DFT results

1. α-cristobalite SiO2(101) with 4.9 single silanols per nm², reaction Y-O-H* + SiH(NMe2)3 → Y-O-SiH(NMe2)2* + HNMe2 (next cycle's ligand exchange; following O-H* + YCp3 → O-Y(C5H5)2* + CpH and then O-Y(C5H5)2* + H2O → O-Y(C5H5)(OH)* + CpH and then O-Y(C5H5)(OH)* + H2O → O-Y(OH)2* + CpH; the grafted Y is bonded to three O and one OH of the surface), 1.63 nm² cell: transition-state theory on rev-vdW-DF2//r2SCAN+rVV10 (remark: r2SCAN+rVV10 missed its lab check on barriers; a barrierless path may exist; a higher saddle may lie on the way; a surface group had already gained or lost an atom, unlike in the equation; the reference surface relaxed to a lower form; the starting fragment isn't quite the equation's) log10 of the rate constant of crossing the barrier in s⁻¹ (from the adsorbed state, 100 °C) -3.0, log10 of the rate constant of crossing the barrier in s⁻¹ (from the adsorbed state, 200 °C) 0.0, log10 of the rate constant of crossing the barrier in s⁻¹ (from the adsorbed state, 300 °C) 2.0, log10 of the rate constant of crossing the barrier in s⁻¹ (from the adsorbed state, 400 °C) 3.3